Simulation summary

H_i near the m-ZrO2(001)/a-SiO2 interface, 0.1 Å inside a-SiO2 from interface 1, coordinated by 1 O (q = +1) or by 1 Si and 1 Zr (q = -1); DFT-r2SCAN (remark: one site in one model; shallow levels aren't counted); stable charge q for E_F at the VBM of monoclinic ZrO2 1 e; equilibrium charge state q for E_F at the monoclinic ZrO2 CBM -1 e